Task: estimate the RPBE-D3//r2SCAN+rVV10 result for Al(OiPr)3 adsorbed on hydroxylated α-Al2O3(0001), with 15.3 bridging OH per nm² (molecularly adsorbed at 0.73 per nm²) (remark: not checked against measurements; counts from the monomer, though the vapour can be largely dimers).
Answer: E_slab+ads − E_slab − E_ads,free -2.77 eV

Task: estimate the HSE06-D3//r2SCAN+rVV10 result for SiMe2Cl2 adsorbed on Si0.5Ge0.5(100)-(2×1), with one H on each dimer atom (molecularly adsorbed at 0.82 per nm²) (remark: not checked against measurements; one random arrangement of the alloy).
Answer: E_slab+ads − E_slab − E_ads,free -0.48 eV

Task: estimate the rev-vdW-DF2//r2SCAN+rVV10 result for hexafluoroacetylacetone (enol) adsorbed on amorphous Si3N4 with 4.3 NH2 and 4.3 NH per nm² (molecularly adsorbed at 0.86 per nm²) (remark: not checked against measurements; one small patch, and a learned potential made the glass; the surface is metastable, as it has a lower form; at best metastable, as a reacted form is lower in r2SCAN+rVV10).
Answer: E_slab+ads − E_slab − E_ads,free -0.62 eV

Task: estimate the HSE06-D3//r2SCAN+rVV10 result for Si2Cl6 adsorbed on α-cristobalite SiO2(101) with 4.9 Si-CH3 per nm² (coverage 0.61 per nm², intact) (remark: not checked against measurements).
Answer: E_slab+ads − E_slab − E_ads,free -0.52 eV

Task: estimate the rev-vdW-DF2 result for C₂H₂ adsorbed on Ir(111) with a precoverage of 7.8 CH nm⁻² (surface cell area 1.03 nm²) (remark: this method missed its lab check on clean surfaces).
Answer: chemisorption or physisorption energy (negative if bound) -2.29 eV and shift in adsorption energy vs. the clean surface (positive if weaker) 0.77 eV

Q: What does RPBE//rev-vdW-DF2 give for Cl adatom on the Rh(211) surface with an initial CO areal density of 5.6 nm⁻² (surface cell area 1.07 nm²) (remark: the same calculation in rev-vdW-DF2 missed its lab check on clean surfaces)?
A: The chemisorption or physisorption energy (negative if bound) is -2.57 eV and the shift in adsorption energy vs. the clean surface (positive if weaker) is 0.83 eV.

Q: What does rev-vdW-DF2//r2SCAN+rVV10 give for trimethyl(pyrrolidino)silane adsorbed on diamond(100)-(2×1), with one H on each dimer atom (molecularly adsorbed at 0.99 per nm²) (remark: not checked against measurements)?
A: The E_slab+ads − E_slab − E_ads,free is -0.55 eV.

Task: estimate the RPBE-D3//r2SCAN+rVV10 result for adsorbed atomic O on GaN(101̄0) with all top Ga sites NH₂-terminated and all top N sites H-terminated (one per site) (adsorbate density 1.01 nm^-2) (remark: not checked against measurements; at best metastable, as a reacted form is lower in r2SCAN+rVV10).
Answer: E_slab+ads − E_slab − E_ads,free -2.88 eV and E_ads (vs. ½ O₂) 0.01 eV

Task: estimate the RPBE//rev-vdW-DF2 result for BHF₂/Mo(111) (remark: the same calculation in rev-vdW-DF2 missed its lab check).
Answer: chemisorption or physisorption energy (negative if bound) -0.60 eV and formation energy E_f with respect to gaseous HF, BH₃ and H₂ -3.32 eV

Q: What does optB88-vdW//rev-vdW-DF2 give for the HCl/TiSi₂(021) adsorption system (C49 phase, Si outermost layer, axes ordered a < c < b) (remark: the same calculation in rev-vdW-DF2 missed its lab check)?
A: The chemisorption or physisorption energy (negative if bound) is -0.28 eV.

Q: What does ωB97M-V//r2SCAN+rVV10 give for pyridine adsorbed on a free monolayer of WS2 (coverage 0.72 per nm², intact) (remark: not checked against measurements)?
A: The E_slab+ads − E_slab − E_ads,free is -0.58 eV.

Task: estimate the rev-vdW-DF2 result for Hacac on Ru(101̄5) (Hacac: acetylacetone (enol)) (remark: this method missed its lab check).
Answer: chemisorption or physisorption energy (negative if bound) -2.41 eV and formation energy E_f with respect to gaseous CH₄, H₂O and H₂ 2.89 eV